Calculated properties

Crystal & Symmetry & System & Functional & Result \\
\hline
Ta$_2$K$_2$Se$_3$S & P3m1 & - & PET-OMat-S (machine-learned potential) & volume 22.3 Å³/atom \\
Al$_4$Au$_3$La$_2$Ge & P$\bar{4}$m2 & -3% uniaxial strain along [100] & HSE12+SOC & density of states within about 0.2 eV of the Fermi level 0.290 states/eV per atom \\